Relaxed structures from a DFT study of CH3I adsorbed on Al/Cu-terminated θ-CuAl2(101)

They can include metastable forms and reference structures, such as a clean host or a free molecule. Learned potentials proposed many of the starting structures, and made any amorphous part.

A slab (Al48CCu24H3I), relaxed in rev-vdW-DF2 with the first 30 atoms held:
77
Lattice="12.0884 0 0 -3.0221 11.6434 0 0 0 25" pbc="T T F"
Al 3.979 2.763 6
Al 10.023 2.763 6
Al 0.957 6.644 6
Al 7.001 6.644 6
Al -2.065 10.525 6
Al 3.979 10.525 6
Cu 0 1.254 6.348
Cu 6.044 1.254 6.348
Cu 3.022 5.135 6.348
Cu 9.066 5.135 6.348
Cu 0 9.016 6.348
Cu 6.044 9.016 6.348
Al 0.957 3.626 6.696
Al 7.001 3.626 6.696
Al 3.979 7.507 6.696
Al 10.023 7.507 6.696
Al 0.957 11.388 6.696
Al 7.001 11.388 6.696
Al 2.065 1.235 7.896
Al 8.11 1.235 7.896
Al -0.957 5.116 7.896
Al 5.088 5.116 7.896
Al 2.065 8.997 7.896
Al 8.11 8.997 7.896
Cu 3.022 3.607 8.244
Cu 9.066 3.607 8.244
Cu 0 7.488 8.244
Cu 6.044 7.488 8.244
Cu 3.022 11.369 8.244
Cu 9.066 11.369 8.244
Al 5.071 2.083 8.592
Al 11.118 2.083 8.594
Al 2.051 5.967 8.591
Al 8.089 5.962 8.589
Al -0.973 9.846 8.59
Al 5.065 9.84 8.588
Al 10.03 7.445 9.747
Al 7.002 11.328 9.746
Al 0.969 3.573 9.753
Al 7.012 3.565 9.759
Al 3.992 7.448 9.761
Al 0.968 11.33 9.758
Cu 3.009 2.042 10.148
Cu 9.052 2.042 10.145
Cu 6.03 5.922 10.148
Cu 3.013 9.806 10.149
Cu -0.012 5.925 10.151
Cu 9.059 9.813 10.162
Al 0.966 0.497 10.503
Al 7.012 0.493 10.508
Al 3.989 4.373 10.509
Al 10.032 4.375 10.505
Al 0.976 8.252 10.508
Al 7.004 8.262 10.511
Al 11.085 1.996 11.649
Al 8.065 5.873 11.647
Al -0.988 9.751 11.644
Al 5.046 1.994 11.652
Al 2.028 5.875 11.651
Al 5.062 9.765 11.655
Cu 3.046 0.428 12.038
Cu 9.089 0.427 12.033
Cu 0.022 4.306 12.033
Cu 6.068 4.304 12.036
Cu 3.054 8.191 12.037
Cu 9.078 8.18 12.018
Al 1.666 2.522 12.344
Al 7.713 2.517 12.349
Al -1.357 6.408 12.339
Al 4.693 6.399 12.348
Al 1.678 10.291 12.343
Al 7.766 10.34 12.337
I -2.118 11.363 14.712
H 8.413 9.449 15.833
H 7.562 11.045 15.923
C 8.5 10.508 16.089
H 8.884 10.655 17.101

A slab (Al48CCu24H3I), relaxed in rev-vdW-DF2 with the first 30 atoms held:
77
Lattice="12.0884 0 0 -3.0221 11.6434 0 0 0 25" pbc="T T F"
Al 3.979 2.763 6
Al 10.023 2.763 6
Al 0.957 6.644 6
Al 7.001 6.644 6
Al -2.065 10.525 6
Al 3.979 10.525 6
Cu 0 1.254 6.348
Cu 6.044 1.254 6.348
Cu 3.022 5.135 6.348
Cu 9.066 5.135 6.348
Cu 0 9.016 6.348
Cu 6.044 9.016 6.348
Al 0.957 3.626 6.696
Al 7.001 3.626 6.696
Al 3.979 7.507 6.696
Al 10.023 7.507 6.696
Al 0.957 11.388 6.696
Al 7.001 11.388 6.696
Al 2.065 1.235 7.896
Al 8.11 1.235 7.896
Al -0.957 5.116 7.896
Al 5.088 5.116 7.896
Al 2.065 8.997 7.896
Al 8.11 8.997 7.896
Cu 3.022 3.607 8.244
Cu 9.066 3.607 8.244
Cu 0 7.488 8.244
Cu 6.044 7.488 8.244
Cu 3.022 11.369 8.244
Cu 9.066 11.369 8.244
Al 5.073 2.086 8.591
Al 11.112 2.081 8.589
Al 2.049 5.964 8.59
Al 8.088 5.959 8.588
Al -0.971 9.845 8.594
Al 5.071 9.845 8.592
Al 0.964 3.564 9.747
Al 10.024 7.447 9.746
Al 7.014 3.567 9.761
Al 3.99 7.448 9.758
Al 0.969 11.336 9.752
Al 7.012 11.327 9.76
Cu 9.052 2.041 10.148
Cu 6.035 5.925 10.15
Cu 3.009 9.805 10.148
Cu 9.052 9.805 10.145
Cu 3.01 2.044 10.151
Cu -0.008 5.932 10.162
Al 0.966 0.494 10.505
Al 7.011 0.492 10.509
Al 3.998 4.37 10.508
Al 10.026 4.381 10.51
Al 0.966 8.26 10.502
Al 7.012 8.255 10.508
Al 11.087 1.992 11.647
Al 2.034 5.87 11.644
Al -1.003 9.759 11.649
Al 5.05 1.994 11.651
Al 8.084 5.883 11.655
Al 5.046 9.757 11.652
Cu 3.043 0.425 12.033
Cu 9.09 0.423 12.036
Cu 0.012 4.299 12.018
Cu 6.076 4.31 12.037
Cu 3.045 8.191 12.038
Cu 9.089 8.189 12.033
Al 1.665 2.527 12.339
Al 7.715 2.518 12.348
Al 4.7 6.41 12.343
Al -1.301 6.459 12.337
Al 1.667 10.286 12.343
Al 7.713 10.279 12.349
I 0.891 7.507 14.706
H -0.709 5.646 15.858
H -1.535 7.258 15.896
C -0.608 6.71 16.088
H -0.233 6.878 17.1

A slab (Al48CCu24H3I), relaxed in rev-vdW-DF2 with the first 30 atoms held:
77
Lattice="12.0884 0 0 -3.0221 11.6434 0 0 0 25" pbc="T T F"
Al 3.979 2.763 6
Al 10.023 2.763 6
Al 0.957 6.644 6
Al 7.001 6.644 6
Al -2.065 10.525 6
Al 3.979 10.525 6
Cu 0 1.254 6.348
Cu 6.044 1.254 6.348
Cu 3.022 5.135 6.348
Cu 9.066 5.135 6.348
Cu 0 9.016 6.348
Cu 6.044 9.016 6.348
Al 0.957 3.626 6.696
Al 7.001 3.626 6.696
Al 3.979 7.507 6.696
Al 10.023 7.507 6.696
Al 0.957 11.388 6.696
Al 7.001 11.388 6.696
Al 2.065 1.235 7.896
Al 8.11 1.235 7.896
Al -0.957 5.116 7.896
Al 5.088 5.116 7.896
Al 2.065 8.997 7.896
Al 8.11 8.997 7.896
Cu 3.022 3.607 8.244
Cu 9.066 3.607 8.244
Cu 0 7.488 8.244
Cu 6.044 7.488 8.244
Cu 3.022 11.369 8.244
Cu 9.066 11.369 8.244
Al 5.073 2.083 8.594
Al 11.116 2.083 8.592
Al 2.045 5.962 8.589
Al 8.095 5.967 8.59
Al -0.979 9.84 8.588
Al 5.071 9.846 8.59
Al 3.986 7.445 9.747
Al 0.958 11.328 9.746
Al 0.968 3.565 9.76
Al 7.013 3.574 9.751
Al 10.036 7.448 9.761
Al 7.013 11.33 9.758
Cu 3.007 2.042 10.145
Cu 9.053 2.042 10.148
Cu -0.014 5.922 10.148
Cu 9.057 9.806 10.15
Cu 6.032 5.925 10.151
Cu 3.014 9.813 10.161
Al 0.967 0.492 10.508
Al 7.009 0.498 10.502
Al 3.988 4.375 10.504
Al 10.033 4.373 10.509
Al 0.96 8.262 10.511
Al 7.021 8.251 10.508
Al 5.041 1.997 11.648
Al 2.02 5.873 11.647
Al 5.056 9.751 11.643
Al 11.09 1.994 11.652
Al 8.072 5.875 11.651
Al -0.982 9.764 11.655
Cu 3.045 0.427 12.033
Cu 9.088 0.428 12.038
Cu 0.024 4.303 12.036
Cu 6.065 4.307 12.033
Cu 3.034 8.18 12.018
Cu 9.098 8.191 12.037
Al 1.669 2.516 12.349
Al 7.711 2.525 12.342
Al -1.351 6.399 12.348
Al 4.687 6.407 12.339
Al 1.723 10.34 12.338
Al 7.721 10.29 12.343
I 3.891 11.415 14.71
H 1.435 11.211 15.843
H 2.264 9.602 15.901
C 2.357 10.676 16.085
H 2.704 10.89 17.098

A slab (Al48CCu24H3I), relaxed in rev-vdW-DF2 with the first 30 atoms held:
77
Lattice="12.0884 0 0 -3.0221 11.6434 0 0 0 25" pbc="T T F"
Al 3.979 2.763 6
Al 10.023 2.763 6
Al 0.957 6.644 6
Al 7.001 6.644 6
Al -2.065 10.525 6
Al 3.979 10.525 6
Cu 0 1.254 6.348
Cu 6.044 1.254 6.348
Cu 3.022 5.135 6.348
Cu 9.066 5.135 6.348
Cu 0 9.016 6.348
Cu 6.044 9.016 6.348
Al 0.957 3.626 6.696
Al 7.001 3.626 6.696
Al 3.979 7.507 6.696
Al 10.023 7.507 6.696
Al 0.957 11.388 6.696
Al 7.001 11.388 6.696
Al 2.065 1.235 7.896
Al 8.11 1.235 7.896
Al -0.957 5.116 7.896
Al 5.088 5.116 7.896
Al 2.065 8.997 7.896
Al 8.11 8.997 7.896
Cu 3.022 3.607 8.244
Cu 9.066 3.607 8.244
Cu 0 7.488 8.244
Cu 6.044 7.488 8.244
Cu 3.022 11.369 8.244
Cu 9.066 11.369 8.244
Al 5.071 2.083 8.59
Al 11.11 2.078 8.588
Al 2.051 5.964 8.594
Al 8.094 5.964 8.592
Al -0.977 9.843 8.589
Al 5.073 9.848 8.591
Al 0.958 3.566 9.746
Al 0.964 11.326 9.747
Al 7.012 3.567 9.758
Al 10.034 7.446 9.759
Al 3.991 7.455 9.751
Al 7.014 11.329 9.761
Cu 9.057 2.043 10.15
Cu -0.015 5.923 10.145
Cu 6.031 5.924 10.148
Cu 9.052 9.803 10.148
Cu 3.014 2.05 10.161
Cu 3.01 9.806 10.151
Al 0.96 0.499 10.51
Al 7.02 0.489 10.508
Al 3.987 4.379 10.502
Al 10.033 4.374 10.508
Al 0.966 8.257 10.504
Al 7.011 8.254 10.509
Al 5.055 1.989 11.644
Al 2.019 5.878 11.648
Al -1.002 9.755 11.647
Al 11.105 2.002 11.655
Al 8.068 5.875 11.652
Al 5.05 9.756 11.651
Cu 3.034 0.418 12.019
Cu 9.097 0.428 12.037
Cu 0.022 4.308 12.033
Cu 6.066 4.309 12.038
Cu 3.043 8.188 12.033
Cu 9.09 8.185 12.036
Al 7.721 2.528 12.343
Al 1.72 2.576 12.338
Al -1.353 6.398 12.349
Al 4.688 6.405 12.343
Al 1.665 10.289 12.339
Al 7.715 10.28 12.348
I 3.893 3.65 14.705
H 2.284 1.813 15.882
H 1.45 3.42 15.863
C 2.376 2.883 16.084
H 2.734 3.08 17.098

A slab (Al48CCu24H3I), relaxed in rev-vdW-DF2 with the first 30 atoms held:
77
Lattice="12.0884 0 0 -3.0221 11.6434 0 0 0 25" pbc="T T F"
Al 3.979 2.763 6
Al 10.023 2.763 6
Al 0.957 6.644 6
Al 7.001 6.644 6
Al -2.065 10.525 6
Al 3.979 10.525 6
Cu 0 1.254 6.348
Cu 6.044 1.254 6.348
Cu 3.022 5.135 6.348
Cu 9.066 5.135 6.348
Cu 0 9.016 6.348
Cu 6.044 9.016 6.348
Al 0.957 3.626 6.696
Al 7.001 3.626 6.696
Al 3.979 7.507 6.696
Al 10.023 7.507 6.696
Al 0.957 11.388 6.696
Al 7.001 11.388 6.696
Al 2.065 1.235 7.896
Al 8.11 1.235 7.896
Al -0.957 5.116 7.896
Al 5.088 5.116 7.896
Al 2.065 8.997 7.896
Al 8.11 8.997 7.896
Cu 3.022 3.607 8.244
Cu 9.066 3.607 8.244
Cu 0 7.488 8.244
Cu 6.044 7.488 8.244
Cu 3.022 11.369 8.244
Cu 9.066 11.369 8.244
Al 5.06 2.073 8.604
Al 11.104 2.071 8.589
Al 2.051 5.974 8.588
Al 8.09 5.966 8.593
Al 5.067 9.841 8.593
Al -0.968 9.851 8.587
Al 0.936 3.589 9.7
Al 7.01 3.566 9.757
Al 3.99 7.454 9.757
Al 10.028 7.452 9.751
Al 0.965 11.324 9.783
Al 7.006 11.327 9.76
Cu 9.05 2.044 10.149
Cu -0.018 5.934 10.147
Cu 6.027 5.926 10.146
Cu 9.049 9.814 10.145
Cu 3.003 2.026 10.175
Cu 3.01 9.806 10.15
Al 0.962 0.514 10.505
Al 7.01 0.489 10.514
Al 3.986 4.377 10.502
Al 10.011 4.388 10.506
Al 1.005 8.24 10.485
Al 7.004 8.269 10.506
Al 5.062 2.003 11.648
Al -0.969 9.73 11.558
Al 11.108 2.013 11.656
Al 2.015 5.865 11.662
Al 8.058 5.893 11.653
Al 5.045 9.763 11.657
Cu 9.094 0.435 12.037
Cu -0.036 4.344 12.031
Cu 6.071 4.31 12.032
Cu 3.055 8.171 12.041
Cu 9.085 8.209 12.033
Cu 3.015 0.43 12.13
Al 1.765 2.771 12.227
Al 7.727 2.537 12.345
Al -1.368 6.432 12.346
Al 4.699 6.398 12.346
Al 1.684 10.257 12.328
Al 7.716 10.299 12.352
I 1.829 0.509 14.683
H -1.654 9.498 15.02
H 0.118 9.84 15.208
C -0.898 10.134 15.489
H -1.025 10.212 16.571
